DFT results

| Formula | Case | Method | Result |
|---|---|---|---|
| [Ca(C5H7O2)(H2O)5]⁺ cation in water | pentagonal bipyramidal, singlet, ligand bound by 2 carbonyl O; ligand, in any protonation state: acetylacetonate | ωB97M-V/SMD//B3LYP-D4 with no outer waters | orbital energy of the HOMO -8.498 eV; E_LUMO (possibly a diffuse state) 0.423 eV; solvation energy from a continuum solvent model -291.4 kJ/mol; electric dipole moment μ (centre-of-mass origin) 11.08 D |
| aqueous [MoCl(OH)4(H2O)]⁻ | distorted octahedral, triplet | ωB97M-V/SMD//B3LYP-D4 with no outer waters | orbital energy of the HOMO -7.884 eV; E_LUMO (possibly a diffuse state) 0.683 eV; solvation energy from a continuum solvent model -311.2 kJ/mol; electric dipole moment μ (centre-of-mass origin) 7.32 D |
| aqueous species RuF2(OH)4²⁻ | triplet state, octahedral geometry | ωB97M-V/SMD//B3LYP-D4 with no outer waters | orbital energy of the HOMO -8.647 eV; E_LUMO (possibly a diffuse state) -0.049 eV; solvation energy from a continuum solvent model -918.9 kJ/mol; electric dipole moment μ (centre-of-mass origin) 4.77 D |
| [Mn(OH)2(H2O)4]⁺ cation in water | octahedral, S = 2 | ωB97M-V/SMD//B3LYP-D4 with no outer waters | orbital energy of the HOMO -10.356 eV; E_LUMO (possibly a diffuse state) -0.644 eV; solvation energy from a continuum solvent model -346.1 kJ/mol; electric dipole moment μ (centre-of-mass origin) 4.87 D |
| aqueous [VO(OH)3] | tetrahedral, singlet | ωB97M-V/SMD//B3LYP-D4 with no outer waters | orbital energy of the HOMO -11.411 eV; E_LUMO (possibly a diffuse state) -0.117 eV; solvation energy from a continuum solvent model -60.7 kJ/mol; dipole moment 2.32 D |
| [Pt(NH2OH)(H2O)3]²⁺ complex in water | square planar, singlet, ligand bound by 1 amine N, protonated at O on N; ligand, in any protonation state: hydroxylamine | ωB97M-V/SMD//B3LYP-D4 with no outer waters | orbital energy of the HOMO -10.201 eV; E_LUMO (possibly a diffuse state) 0.258 eV; solvation energy from a continuum solvent model -955.7 kJ/mol; electric dipole moment μ (centre-of-mass origin) 4.87 D |
| [RhCl6]³⁻ anion in water | singlet with an octahedral ligand arrangement | ωB97M-V/SMD//B3LYP-D4 with no outer waters | orbital energy of the HOMO -8.607 eV; E_LUMO (possibly a diffuse state) 0.343 eV; solvation energy from a continuum solvent model -1500.6 kJ/mol; electric dipole moment μ (centre-of-mass origin) 0.00 D |
| aqueous [Ru(SO4)(OH)(H2O)4] | octahedral, doublet, ligand bound by 1 sulfuryl O; ligand, in any protonation state: sulfate | ωB97M-V/SMD//B3LYP-D4 with no outer waters | orbital energy of the HOMO -9.210 eV; E_LUMO (possibly a diffuse state) -0.502 eV; solvation energy from a continuum solvent model -282.7 kJ/mol; dipole moment 22.17 D |
| [Hf(NH3)(OH)4(H2O)](aq) | distorted octahedron, spin multiplicity 1 | ωB97M-V/SMD//B3LYP-D4 with no outer waters | orbital energy of the HOMO -10.479 eV; E_LUMO (possibly a diffuse state) 0.636 eV; solvation energy from a continuum solvent model -195.3 kJ/mol; dipole moment 15.33 D |
| aqueous [Te(OH)3(H2O)2]⁺ | distorted square pyramidal, singlet | ωB97M-V/SMD//B3LYP-D4 with no outer waters | orbital energy of the HOMO -11.152 eV; E_LUMO (possibly a diffuse state) 0.274 eV; solvation energy from a continuum solvent model -355.8 kJ/mol; electric dipole moment μ (centre-of-mass origin) 6.87 D |
| [Cu(C3H2O4)(H2O)2]⁻ in aqueous solution | T-shaped, singlet, ligand bound by 1 carboxyl O; ligand, in any protonation state: malonate | ωB97M-V/SMD//B3LYP-D4 with no outer waters | orbital energy of the HOMO -8.464 eV; E_LUMO (possibly a diffuse state) 0.632 eV; solvation energy from a continuum solvent model -389.3 kJ/mol; electric dipole moment μ (centre-of-mass origin) 21.09 D |
| [MoO2F2(H2O)2](aq) | distorted octahedron, spin multiplicity 1 | ωB97M-V/SMD//B3LYP-D4 with no outer waters | orbital energy of the HOMO -11.383 eV; E_LUMO (possibly a diffuse state) -0.140 eV; solvation energy from a continuum solvent model -124.9 kJ/mol; dipole moment 11.10 D |
| [Ta(C2F3O2)(OH)4(H2O)](aq) | distorted octahedral, singlet, ligand bound by 1 carboxyl O; ligand, in any protonation state: trifluoroacetate | ωB97M-V/SMD//B3LYP-D4 with no outer waters | orbital energy of the HOMO -11.120 eV; E_LUMO (possibly a diffuse state) 0.671 eV; solvation energy from a continuum solvent model -104.5 kJ/mol; dipole moment 6.89 D |
| [Ga(C6H4O2)2(H2O)]⁻ in aqueous solution | trigonal bipyramidal, singlet, ligand bound by 4 phenolic O; ligand, in any protonation state: catecholate | ωB97M-V/SMD//B3LYP-D4 with no outer waters | orbital energy of the HOMO -7.433 eV; E_LUMO (possibly a diffuse state) 0.656 eV; solvation energy from a continuum solvent model -265.9 kJ/mol; electric dipole moment μ (centre-of-mass origin) 6.94 D |
| aqueous species SnCl2(OH)2²⁻ | sawhorse geometry, spin singlet | ωB97M-V/SMD//B3LYP-D4 with no outer waters | orbital energy of the HOMO -7.830 eV; E_LUMO (possibly a diffuse state) 0.908 eV; solvation energy from a continuum solvent model -769.3 kJ/mol; electric dipole moment μ (centre-of-mass origin) 5.62 D |
| [Zn(H2P2O7)(H2O)4](aq) | octahedral, singlet, ligand bound by 2 phosphoryl O, protonated at phosphoryl O ×2; ligand, in any protonation state: pyrophosphate | ωB97M-V/SMD//B3LYP-D4 with no outer waters | orbital energy of the HOMO -10.694 eV; E_LUMO (possibly a diffuse state) 0.385 eV; solvation energy from a continuum solvent model -298.7 kJ/mol; dipole moment 25.63 D |
| triply charged cation [Ru(C3H10N2)(H2O)4]³⁺ in water | octahedral, doublet, ligand bound by 2 amine N; ligand, in any protonation state: 1,3-diaminopropane | ωB97M-V/SMD//B3LYP-D4 with no outer waters | orbital energy of the HOMO -10.410 eV; E_LUMO (possibly a diffuse state) -1.564 eV; solvation energy from a continuum solvent model -1830.2 kJ/mol; electric dipole moment μ (centre-of-mass origin) 8.98 D |
| aqueous [Ni(C2F3O2)(H2O)5]⁺ | octahedral, triplet, ligand bound by 1 carboxyl O; ligand, in any protonation state: trifluoroacetate | ωB97M-V/SMD//B3LYP-D4 with no outer waters | orbital energy of the HOMO -10.644 eV; E_LUMO (possibly a diffuse state) 0.441 eV; solvation energy from a continuum solvent model -394.4 kJ/mol; electric dipole moment μ (centre-of-mass origin) 22.64 D |
| aqueous species WO4²⁻ | tetrahedral, S = 0 | ωB97M-V/SMD//B3LYP-D4 with no outer waters | orbital energy of the HOMO -9.658 eV; E_LUMO (possibly a diffuse state) 1.085 eV; solvation energy from a continuum solvent model -933.3 kJ/mol; electric dipole moment μ (centre-of-mass origin) 0.00 D |
| aqueous [TiOF(H2O)4]⁺ | distorted octahedral, singlet | ωB97M-V/SMD//B3LYP-D4 with no outer waters | orbital energy of the HOMO -11.603 eV; E_LUMO (possibly a diffuse state) 0.438 eV; solvation energy from a continuum solvent model -418.2 kJ/mol; electric dipole moment μ (centre-of-mass origin) 15.43 D |
| aqueous [Ga(C2H3O2)(OH)(H2O)4]⁺ | octahedral, singlet, ligand bound by 1 carboxyl O; ligand, in any protonation state: acetate | ωB97M-V/SMD//B3LYP-D4 with no outer waters | orbital energy of the HOMO -10.701 eV; E_LUMO (possibly a diffuse state) 0.374 eV; solvation energy from a continuum solvent model -353.6 kJ/mol; electric dipole moment μ (centre-of-mass origin) 10.79 D |
| [Bi(C5H7O2)(H2O)6]²⁺ complex in water | square antiprismatic, singlet, ligand bound by 2 carbonyl O; ligand, in any protonation state: acetylacetonate | ωB97M-V/SMD//B3LYP-D4 with no outer waters | orbital energy of the HOMO -9.154 eV; E_LUMO (possibly a diffuse state) 0.431 eV; solvation energy from a continuum solvent model -808.8 kJ/mol; electric dipole moment μ (centre-of-mass origin) 5.81 D |
| [Au(SO3)2]³⁻ anion in water | linear, singlet, ligand bound by 2 S; ligand, in any protonation state: sulfite | ωB97M-V/SMD//B3LYP-D4 with no outer waters | orbital energy of the HOMO -8.143 eV; E_LUMO (possibly a diffuse state) 0.995 eV; solvation energy from a continuum solvent model -1638.0 kJ/mol; electric dipole moment μ (centre-of-mass origin) 0.11 D |
| [Ce(HO2)3(H2O)3](aq) | roughly tricapped trigonal prismatic, doublet, ligand bound by 3 O and 3 OH, protonated at coordinated O ×3; ligand, in any protonation state: peroxide | ωB97M-V/SMD//B3LYP-D4 with no outer waters | orbital energy of the HOMO -7.788 eV; E_LUMO (possibly a diffuse state) 0.500 eV; solvation energy from a continuum solvent model -236.8 kJ/mol; dipole moment 8.19 D |